When NO/Al3Ti(110) adlayer system with Al termination (1.4 nm² cell) is calculated with rev-vdW-DF2 (remark: the surface itself rearranges), the work function of the adsorbate-covered surface at 4.3 per nm² is 4.86 eV.

When the gas-phase reaction cyclo[C(CH2CH3)CH2CH2CHCHCH] → cyclo[C(CHCH3)CH2CHCHCHCH] + H2 is calculated with ωB97M(2)//PBE0-D3(BJ) (remark: not checked against measurements), the heat of reaction, ΔH, at 298 K is 110.9 kJ mol⁻¹.

We ran RPBE + transition-state theory with r2SCAN vibrations on Al5Mo (#167) (0.2 at.% excess Mo) (remark: the same calculation in r2SCAN missed its lab check on diffusion in compounds; a lower path may exist) and found that its diffusion activation energy Q of Al in the c direction at 300 °C (net atomic transport, not tracer) is 1.01 eV, its log₁₀(Dc / cm² s⁻¹) for net Al transport at 100 °C (non-tracer) is -16.1, its log₁₀(Dc / cm² s⁻¹) for net Al transport at 300 °C (non-tracer) is -11.3 and its log₁₀(Dc / cm² s⁻¹) for net Al transport at 400 °C (non-tracer) is -10.0.

When an In atom (neighbours O at 2.12, 2.12, 2.13, 2.19 and 2.27 Å; nearest metal In at 3.10 Å; 4.94 Å from the defect) at an O vacancy (charge +1; the missing O was bonded to 2 In, 1 Ga and 1 Zn; nearest metals Ga at 1.9 Å, In at 2.4 Å, In at 2.5 Å, Zn at 2.5 Å and In at 3.6 Å) in amorphous multicomponent oxide with In, Ga and Zn cations in a mole ratio of 3:1:1 is calculated with DFT-r2SCAN (remark: a learned potential made the glass; it may ionize in a larger cell; this form is never the stable one in HSE06), the s contribution to the local spin moment in the PAW sphere is 0.009 electrons, the np↑ − np↓ within the atomic PAW sphere is 0.002 electrons and the d-orbital spin population in the atom's PAW sphere is 0.000 electrons.

When an In atom (bonded to 6 O; 3.28 Å from the defect) at interstitial H (charge -1; as a hydroxyl; nearest metals In at 2.4 Å, Ga at 2.5 Å, In at 2.5 Å, In at 2.7 Å and Ga at 3.0 Å) in indium gallium oxide (amorphous, 1 In per 1 Ga) is calculated with LAK on r2SCAN geometries (remark: such values missed their lab check, which had only other elements; a learned potential made the glass; metals trap two of the electrons, and in HSE06 such forms are almost never as stable as charge +1; includes a lasting rearrangement of the glass), the ¹¹⁵In C_Q is -317 MHz.

We ran transition-state theory on RPBE with r2SCAN+rVV10's prefactor on an isolated Au adatom on Mo(110) (remark: the same calculation in r2SCAN+rVV10 missed its lab check on barriers; only a scale, as the barrier is under 3 kT) and found that its k_hop per path along the easiest direction (T = 400 °C) is 3.6e+10 s⁻¹.

When an H atom (neighbours Zn at 1.75 Å (which has 3 O), In at 1.93 Å (5 O); nearest O at 2.81 and 2.90 Å) at an O vacancy holding one H (charge +1; as H on metal; the missing O was bonded to 1 In and 2 Zn; nearest metals Zn at 1.8 Å, In at 2.0 Å, Zn at 3.0 Å, Zn at 3.1 Å and Ga at 3.1 Å) in amorphous In-Ga-Zn oxide (In:Ga:Zn = 1:1:4) is calculated with LAK on r2SCAN geometries (remark: such values missed their lab check, which had only other elements; a learned potential made the glass), the nuclear quadrupole coupling constant C_Q of ²H is 0.063 MHz and the quadrupolar asymmetry parameter ηQ is 0.11.

We ran HSE06 on r2SCAN geometries on an O atom (bonded to 2 In and 1 Ga at 1.87 to 2.31 Å) in amorphous multicomponent oxide with In, Ga and Zn cations in a mole ratio of 10:1:1 (defect-free, quenched sample 4) (remark: such values missed their lab check; a learned potential made the glass) and found that its ¹⁷O quadrupole coupling C_Q (eQV_zz/h) is 5.23 MHz.

We ran B3LYP-D4/C-PCM with 12 explicit outer waters on [Ce(C2HO4)(H2O)7]²⁺ dissolved in water (capped square antiprismatic, doublet, ligand bound by 2 carboxyl O, protonated at carboxyl O; ligand, in any protonation state: oxalate) and found that its average Ce–O(carboxyl) bond length is 2.694 Å, its mean bond length ⟨Ce–Ow⟩ is 2.604 Å, its H-bond count with outer waters (solute as donor) is 14 and its number of hydrogen bonds accepted from outer-sphere water molecules is 6.

When a neutral Tc atom interacting with a neutral Pt atom in vacuum (lowest electronic state found) is calculated with scalar-relativistic r2SCAN, the E(HOMO) at a distance of 1.5 Å is -3.71 eV, the E(HOMO) at a distance of 1.6 Å is -3.74 eV, the E(HOMO) at a distance of 1.8 Å is -4.54 eV, the E(HOMO) at a distance of 2 Å is -4.82 eV and the E(HOMO) at a distance of 2.2 Å is -4.94 eV.

When a vacancy of Si next to a vacancy of Si in 4H-SiC (P63mc) (on the quasi-cubic site of Si and the quasi-cubic site of Si, net spin 2 μB at charge 0 and 3 μB at charge -1) is calculated with DFT-r2SCAN (remark: the same atoms are lower as another defect; the spin is unsure; may be a broken-symmetry spin state; such values missed their lab check), the emission bandwidth at 0 K for electron capture by a center of charge 0 is 0.33 eV and the emission bandwidth at 0 K for hole capture by a center of charge -1 is 0.38 eV.

When the gas-phase dissociative ionization e⁻ + RuCpMe → RuMe + Cp⁺ + 2 e⁻ is calculated with B2GP-PLYP-D3(BJ)//ωB97X-D3(BJ) (remark: not checked against measurements), the 0 K thermochemical threshold energy is 12.36 eV.

We ran ωB97M-V//ωB97X-D3(BJ) on the gas-phase dissociative ionization e⁻ + AsMe2Ph → AsMePh + CH3⁺ + 2 e⁻ (remark: not checked against measurements) and found that its 0 K thermochemical threshold energy is 12.39 eV.

When V_O + 2 H near the a-Al2O3/a-InGaZn4O7 interface (0.4 Å into the amorphous Al2O3 from interface 2) is calculated with DFT-r2SCAN (remark: one site in one model; the passivant doesn't stay bonded at the defect; this method missed its lab check), the bond length O-H (q = +4) is 0.968 Å, the harmonic O–H stretching wavenumber in charge state +4 is 3700 cm-1, the anharmonic O-H stretch LVM frequency, charge state +4 is 3518 cm-1, the harmonic O-D stretching-mode wavenumber in the +4 charge state is 2693 cm-1 and the anharmonic O–D stretching-mode wavenumber (q = +4) is 2597 cm-1.

When YAuSn (P63mc) (r2SCAN structure) is calculated with HSE06 + Boltzmann transport with a constant mean free path (remark: the same calculation in r2SCAN missed its lab check; the mean Hall coefficient's sign depends on the scattering that is assumed), the low-field ordinary Hall constant at 295 K for a field applied along the a direction (positive if hole-like) is -66.8 ×10⁻¹⁰ m³/C, the low-field ordinary Hall coefficient RH at 295 K for B ∥ c is 26.9 ×10⁻¹⁰ m³/C and the direction-averaged ordinary low-field Hall coefficient RH at 295 K (negative for electrons) is -35.6 ×10⁻¹⁰ m³/C.

When the (32-54) twin boundary in WC-type TaN is calculated with RPBE (remark: not checked against measurements), the grain boundary energy per unit area is 2.716 J m⁻².

We ran DFT-HSE06 on a defect pair of a vacant Ga site and Sn substituting for Ga in β-Ga2O3 (in the lowest form on its migration path) (remark: depends on the cell's size; not checked against measurements) and found that its lowest diagonal component of the elastic dipole tensor in its principal axes, for charge state -2 and a Fermi level at the valence band edge (positive if it swells the crystal) is -1.1 eV, its P2 (principal elastic dipole components ordered P1 ≤ P2 ≤ P3, positive = expansive), q = -2, EF = E_VBM is 9.3 eV and its maximum eigenvalue of the elastic dipole tensor Pij for q = -2 and EF = E_VBM (positive = expansive) is 17.4 eV.

We ran RPBE//rev-vdW-DF2 on the reaction CH2C(O)CHC(CH)O* + O* → CH2C(O)CHC(C)O* + OH* on Rh(211) (remark: not checked against measurements) and found that its reaction energy at infinite separation of the adsorbed species is -0.46 eV.

When In2O3 (Ia-3) with Ta on 3.12% of the In sites (9.5×10²⁰ cm⁻³) (periodic array of neutral dopants, site beside 6 O, at the undoped r2SCAN lattice, site symmetry 2, no spin-orbit coupling) is calculated with HSE06 on r2SCAN geometries (remark: this method missed its lab check; another form is close in energy, and other methods may prefer it), the EF − E_VBM is 4.167 eV, the blue shift of the absorption edge is 1.606 eV, the optical effective mass of the conduction electrons is 0.460 m0 and the bare plasma frequency ωp is 2.39 eV.

We ran DFT-PBEsol on (Al, Ta) co-doped monoclinic ZrO2 (P21/c) with 12.5% Al and 12.5% Ta on the cation sites (stress-free, one quasi-random Zr24Al4Ta4O64 cell) (remark: not checked against measurements) and found that its E − E_Pca2_1 is -58.9 meV per formula unit.

We ran RPBE on In substituting for Mo in MoSi2 (#139) (remark: not checked against measurements; may not be converged with the cell's size) and found that its formation energy relative to the most stable In site in the extreme Mo-rich limit, where a native defect has zero formation energy is 6.34 eV, its formation energy relative to the most stable In site in the extreme Si-rich limit, where a native defect has zero formation energy is 0.00 eV and its ΔEf relative to the most stable In site (midpoint chemical potentials) is 2.32 eV.

When a defect pair of the Ni interstitial and a substitutional S impurity in Si (net spin 0 μB at charge 0 and 1 μB at charge -1, in a metastable form at charge 0) is calculated with DD-r2SCAN (remark: it has rearranged away from the named sites), the acceptor level (-/0) above Ev is 0.71 eV and the acceptor level (-/0) below Ec is 0.44 eV.

When an In atom (bonded to 6 O; to 5 O without the defect; 3.35 Å from the defect) at interstitial H (charge -1; as a hydroxyl; nearest metals Ga at 2.3 Å, In at 2.4 Å, In at 2.6 Å, Zn at 2.7 Å and In at 2.9 Å) in amorphous multicomponent oxide with In, Ga and Zn cations in a mole ratio of 2:1:2 is calculated with DFT-r2SCAN (remark: not checked against measurements; a learned potential made the glass; metals trap two of the electrons, and in HSE06 such forms are almost never as stable as charge +1; without the cell's charged background, about 0.2 eV higher per unit of positive charge; with the core hole its sign may differ), the initial-state contribution to the In 1s binding energy shift from the average over In atoms in the defect-free film is -0.05 eV and the In 1s binding energy shift without final-state effects, relative to the same atom in the absence of the defect is -0.15 eV.

When an O atom (bonded to 4 In; 2.74 Å from the defect) at interstitial H (charge -1; as a hydroxyl; nearest metals Zn at 2.5 Å, In at 2.5 Å, In at 2.5 Å, In at 2.7 Å and Zn at 2.9 Å) in amorphous multicomponent oxide with In, Ga and Zn cations in a mole ratio of 4:2:3 is calculated with DFT-r2SCAN (remark: not checked against measurements; a learned potential made the glass; it may ionize in a larger cell; metals trap two of the electrons, and in HSE06 such forms are almost never as stable as charge +1; without the cell's charged background, about 0.2 eV higher per unit of positive charge; with the core hole its sign may differ), the initial-state contribution to the O 1s binding energy shift from the average over O atoms in the defect-free film is 0.09 eV and the O 1s binding energy shift without final-state effects, relative to the same atom in the absence of the defect is -0.15 eV.

When a Hf atom (bonded to 6 O at 1.95 to 2.20 Å; bonded to the added O; 3.9 Å into the amorphous HfO2 from the electrode's outer plane) at interstitial O (4.3 Å into the amorphous HfO2 from the electrode's outer plane) in a stack of TiN(001)/a-HfO2/TiN(001) MIM structure with 5.2 added oxygen atoms per nm² is calculated with r2SCAN ΔSCF (remark: atoms' shifts narrowly missed their lab check; one small model of the interface; the stack has a lower, rebuilt form; includes a wider rearrangement of the stack; atoms move off their sites; the frozen core made Hf's shifts 21% too large in test molecules), the Hf 4f chemical shift relative to the same atom in the absence of the defect is -0.19 eV.

We ran ωB97M-V without VV10//ωB97X-D3(BJ) on gaseous RhOBr2 (name: dibromooxorhodium) (remark: not checked against measurements) and found that its isotropic static electronic polarizability is 13.0 Å³.

We ran DD-PBE0 on r2SCAN geometries on interstitial Al in a-SiCN:H with 39 at.% H (charge 0, mean over cells' lowest sites) (remark: not checked against measurements; the glass is a bond-switching model; charge or spin leaves the guest in some cells) and found that its solution energy relative to a free aluminum atom is -2.57 eV.

When an In atom (bonded to 6 O; 3.01 Å from the defect) at an O vacancy holding one H (charge -1; as H on metal; the missing O was bonded to 4 In; nearest metals Ga at 1.6 Å, In at 2.2 Å, In at 2.3 Å, In at 2.6 Å and In at 3.7 Å) in indium gallium oxide (amorphous, 3 In per 1 Ga) is calculated with DFT-r2SCAN (remark: such values missed their lab check, which had only other elements; a learned potential made the glass; it may ionize in a larger cell; metals trap two of the electrons, and in HSE06 such forms are almost never as stable as charge +1), the ¹¹⁵In C_Q is 220 MHz and the quadrupolar asymmetry parameter ηQ is 0.38.

We ran r2SCAN+rVV10 on a Si atom (bonded to 3 H and N, and to 2 Ni of the surface) of intact adsorbed trisilylamine on bare NiSi(010), in the setting Pnma, whose b is the shortest axis (coverage 0.89 per nm²) (remark: the thin slab distorts; the surface is metastable, as it has a lower form; partly dissociated, with a bond stretched by over 18%; at best metastable, as a reacted form is lower) and found that its d_min(Si–H) is 1.48 Å, its largest bond length d(Si–H) is 1.70 Å, its silicon–nitrogen bond length is 1.86 Å, its distance from Si to the nearest surface Ni atom is 2.21 Å, its d_max(Si–Ni) to the surface is 2.31 Å and its height relative to the topmost heavy atom of the surface before adsorption is 2.0 Å.

When a defect pair of a C vacancy and a substitutional N impurity in C (#227) (charge -1, spin 1, about C3v symmetry) is calculated with DFT-HSE06, the total net spin on carbon atoms is 1.99 electrons and the total net spin on nitrogen atoms is 0.01 electrons.

When the band of the O-H stretch of hydrogen-bonded OH bonded to two Hf (the lower in wavenumber of 2 such; one mode per cell) at the reacting site after the step O-H* + HfI4 → O-HfI3* + HI on OH-covered monoclinic HfO2(-111) (2.3 terminal OH nm⁻², 2.3 bridging OH nm⁻²) (1.3 nm² cell) is calculated with r2SCAN+rVV10 (remark: such values missed their lab check in r2SCAN+rVV10; the product may have lower forms; rough for a hydrogen-bonded group), the anharmonicity-corrected wavenumber (Morse model) is 2642 cm-1.

We ran optB88-vdW//rev-vdW-DF2 on SiCl4* dissociation to SiCl3* + Cl* over Si-terminated HfSi(210) (lattice constants b < c < a) (remark: the same calculation in rev-vdW-DF2 missed its lab check; the saddle is mainly another motion than the bond's breaking) and found that its Ea from the adsorbed reactant is 0.26 eV and its energy of the activated complex relative to the reactant in the gas phase is -0.48 eV.